{"formula": "K2Ag2GeS4(001) surface", "sg": "No. 70", "case": "5.2 Å film", "xc": "DFT-PBEsol", "theoretical bandgap [eV]": 2.53}